Q: What does r²SCAN+D3(BJ) give for AgAuSnTiTe₄ [C2, no. 5]?
A: The mixing enthalpy with respect to Fmm2 Ag₂SnTiTe₄ and Fmm2 Au₂SnTiTe₄ is 0.938 meV per atom.